Compound & System & Method & Remark & Result \\
\hline
antipolar orthorhombic (Pbca) HfO2 with Sn on 6.25% of the cation sites and uncompensated vacancies on 3.12% of the O sites & stress-free, one quasi-random Hf30Sn2O62 cell & r2SCAN+rVV10 & - & cell volume per cation 32.93 Å³ \\
amorphous 1:1:2 indium-gallium-zinc oxide & O atom (bonded to 1 In and 2 Zn; 2.73 Å from the defect) at interstitial H (charge -1; as H on metal; nearest metals Ga at 1.6 Å, Zn at 2.1 Å, Ga at 2.6 Å, Zn at 2.7 Å and Ga at 3.1 Å) & r2SCAN & not checked against measurements; a learned potential made the glass; usually not the lowest form at this charge; without the cell's charged background, about 0.2 eV higher per unit of positive charge; with the core hole its sign may differ & initial-state O 1s core-level binding energy shift relative to the O average in the defect-free film -0.42 eV; initial-state O 1s core-level binding energy shift relative to the same atom in the defect-free structure -0.32 eV \\
adsorbate-free Si(001)-(2×1) & reaction SiH3Cl(g) → SiH2Cl* + H* (dissociative adsorption) at neighbouring atoms of two dimers in one row (bare Si and bare Si), 2.36 nm² cell & transition-state theory on r2SCAN+rVV10 & this method missed its lab check on barriers; the path was followed in a higher electronic state & log10 of the rate constant in s⁻¹ from the adsorbed state at 800 °C 11.0; log10 of the rate constant in s⁻¹ from the adsorbed state at 1000 °C 11.3 \\
second transition state in the aqueous cleavage of the Si-O bond of Si(OSi(OH)3)(OH)2-OSi(OH)3 (a cluster model of SiO2) by acid hydrolysis with H3O⁺ & 3 further explicit waters, etchant at 1 mol/L, associative path; at this point: Si-O breaks and 2 H transfers & B3LYP-D4/C-PCM & - & Si–O distance to the leaving group 2.118 Å; imaginary frequency magnitude 472 cm⁻¹ \\
dissociation step *SiF$_{3}$N(CH$_{3}$)$_{2}$ → *N(CH$_{3}$)$_{2}$ + *SiF$_{3}$ on the (100) facet of CoSi terminated by both Co and Si & - & harmonic transition-state theory on RPBE//rev-vdW-DF2 & the saddle is mainly another motion than the bond's breaking & log10 of the reaction probability per incident gas molecule at 300 °C -14.4 \\
gas-phase reaction HfCpCl3 + HOSiH2OSiH2OH → Hf(OSiH2OSiH2OH)Cl3 + CpH & path: direct proton transfer from the second OH; second reactant: a molecular model of a pair of neighbouring silanols; surface modeled: silica & ωB97M-V//ωB97X-D3(BJ) & not checked against measurements & H(TS) − ΣH(isolated starting reactants) at 298 K for step 2 of 2 on the singlet path 14.1 kJ/mol \\
amorphous SiBCN with 8% H (modelled as Si28B24N54C8H10) & one Ne atom, at one cell's lowest site, centred 2.57 Å from the nearest atom of the undisturbed glass, closest contact Ne to H 2.58 Å, at rest & r2SCAN+rVV10 & the glass is a bond-switching model & highest harmonic vibrational wavenumber of the guest in the rigid glass 100 cm⁻¹; rigid-host harmonic frequency ω of guest mode 2 (in descending order of frequency) 70 cm⁻¹; 3rd highest harmonic normal-mode frequency of the gas species with the glass network fixed 40 cm⁻¹ \\
low-density a-InGaZnO$_{4}$ model with ρ = 4.75 g·cm⁻³ & O atom (neighbours Ga at 1.87 Å (which has 4 O), In at 2.09 Å (6 O), In at 2.12 Å (5 O)), defect-free, quenched sample 5 & r2SCAN ΔSCF & not checked against measurements; a learned potential made the glass & ΔBE(O 1s) relative to the O mean in the defect-free film -0.44 eV \\